Calculated properties

When monoclinic Ag₂HgSiSe₃Te [#8] is calculated with hybrid DFT (HSE06), the calculated band gap is 0.80 eV.
When tetragonal Pu₃Cd [#99] is calculated with rev-vdW-DF2, the calculated band gap is 0.00 eV.
We ran WC on tetragonal CrPt₂In [#123] ((001) biaxial strain, ε = +2.4%) and found that its maximum local spin moment is 3.806 μ_B.
When trigonal In₅GaP₅As [#156] is calculated with GFN1-xTB (tight binding), the G_Hill is 24.84 GPa, the Young's modulus (Voigt–Reuss–Hill average) is 66.22 GPa, the elastic constant C11 is 102.3 GPa, the elastic constant C12 is 47.64 GPa, the elastic constant C13 is 44.89 GPa and the elastic constant C33 is 116.4 GPa.
We ran DFT (r2SCAN) on tetragonal Al₂Zr₂TeSe [#99] ((110) biaxial strain, ε = +1%) and found that its mean atomic volume is 22.1 Å³ per atom.
We ran MS2 on Cd2Be4Se3Te3 [P3m1] (+2.4% biaxial strain in the (0001) plane) and found that its calculated band gap is 1.02 eV.
When La5YAs6 [C2/m] is calculated with SevenNet-0 (machine-learned potential), the formation energy per atom is -1.56 eV atom⁻¹.
When ZnRhSi2 [P4/nmm] is calculated with DFT-PBEsol, the bulk modulus is 143 GPa.
When cubic CoIr₃ [#221] is calculated with PBEsol+DMFT, the largest lasting magnetic moment of any d shell in the paramagnetic regime is 0.387 μ_B, the maximum equal-time d-shell moment is 1.526 μ_B and the quasiparticle mass enhancement is 1.207.
We ran MACE-MPA-0 (machine-learned potential) on rhombohedral MgFeC₂O₆ [#148] and found that its G_Hill is 46.08 GPa, its Young's modulus (Voigt–Reuss–Hill average) is 120.9 GPa, its elastic constant C11 is 207.0 GPa, its elastic constant C12 is 95.35 GPa, its elastic constant C13 is 60.44 GPa and its elastic constant C33 is 144.8 GPa.
When orthorhombic MgTiPd₄ [#65] is calculated with DFT (LDA), the calculated band gap is 0.00 eV.
We ran MACE-MPA-0 (machine-learned potential) on monoclinic Zr₂NbSnS₈ [#10] (remark: doubtful: it includes the strain energy of another functional's geometry) and found that its formation energy per atom is -1.05 eV atom⁻¹.